First-principles data

| crystal | symmetry | case | functional | remark | result |
|---|---|---|---|---|---|
| AgCdLaSb2 | #156 | P = 3 GPa | HSE06 | - | V/N 27.3 Å³ per atom |
| MoZn4 | Im-3m | - | LDA | - | N(E) within ~0.2 eV of EF 0.877 states/eV per atom; spin polarization around the Fermi energy -19.45 %; largest on-site spin moment 0.817 μ_B |
| IrTi3Zr2 | #166 | - | PBEsol | - | single-crystal elastic constant C33 256.9 GPa; single-crystal elastic constant C44 53.61 GPa; isotropic Poisson ratio (VRH) 0.327; polycrystalline longitudinal sound velocity 5.261 km s⁻¹; shear sound speed (polycrystalline) 2.669 km s⁻¹; Debye temperature from elastic constants 341.4 K |
| Bi2Rh2SSe | #4 | - | r2SCAN+SOC | - | E_form -0.45 eV atom⁻¹ |
| Ge3O8Pb | #148 | - | HSE06 | - | E_form -1.27 eV atom⁻¹ |
| InNiSb | #216 | - | MACE-MPA-0 (machine-learned potential) | - | G_VRH 27.95 GPa; VRH Young's modulus 74.27 GPa; single-crystal elastic constant C11 128.9 GPa; single-crystal elastic constant C12 44.06 GPa; single-crystal elastic constant C44 21.01 GPa; isotropic Poisson ratio (VRH) 0.329 |
| ordered Sr0.5Ba0.5 | #221 | - | TM | - | V/N 57.6 Å³ per atom |
| ZnS | R3m | +4.5% biaxial strain in the (0001) plane | PET-OMAD-S (machine-learned potential) | - | E_strained − E_unstrained 34.88 meV per atom; mean in-plane stress (negative in compression) 6.066 GPa |
| AlB3Ga2N2P4 | #8 | (001)-plane biaxial strain: +1.5%, cell clamped out of plane | GLLB-SC | - | calculated Eg 0.46 eV |
| Co3N | #182 | - | r2SCAN | doubtful; without LO-TO splitting | highest-frequency Γ mode without LO–TO splitting 554 cm⁻¹ |
| CoGa2V | #123 | - | HISS | - | lowest zone-centre optic mode frequency (negative when imaginary) 164.2 cm⁻¹ |
| GaHKP | #156 | - | r2SCAN+D4 | - | static dielectric constant 8.9 |
| CaGeSr | #216 | - | PBEsol0 | - | bulk modulus 32 GPa |
| Ba2LaO6Zr | #12 | -2.4% [010] uniaxial strain | HSE06 | - | N(E) within ~0.2 eV of EF 0.796 states/eV per atom; E_strained − E_unstrained 3.883 meV per atom; uniaxial stress (tension positive) -3.207 GPa |
| RuCu2 | P-3m1 | - | HSE06 | - | calculated Eg 0.00 eV |
| AsGe3NbTa | #8 | - | SOGGA | - | V/N 17.1 Å³ per atom |
| AuTa | #123 | - | HSE06 | - | E_form -0.02 eV atom⁻¹ |
| Pb2SiGe2 | Cm | on the lattice of Sn2SiGe2 | PBEsol | - | calculated Eg 0.00 eV |
| PtTa2W | #123 | lattice fixed to that of WMo2Pt | PBEsol | - | average nearest-neighbour interatomic distance 2.768 Å; mean distance d_avg of the 12 nearest atoms from the Ta site 2.781 Å |
| Bi4CdGa4Te | #160 | (11-20)-plane biaxial strain: +3%, cell clamped out of plane | r2SCAN | - | E_strained − E_unstrained 17.29 meV per atom; mean in-plane stress (negative in compression) 2.644 GPa |
| PtV2Zn5 | #21 | - | HSE06 | - | V/N 14.8 Å³ per atom |
| Mg2NiO3 | #71 | -0.5% [100] uniaxial strain | PBEsol+U | - | V/N 9.0 Å³ per atom |
| AlBaCuSi2 | #119 | - | N12-SX | - | N(E) within ~0.2 eV of EF 0.144 states/eV per atom |
| Pb3Se2Te | #15 | - | PBEsol | - | V/N 30.1 Å³ per atom |